Pb2HfNbO6 (P4/mmm)
functional: r2SCAN meta-GGA
density of states within about 0.2 eV of the Fermi level: 0.387 states/eV per atom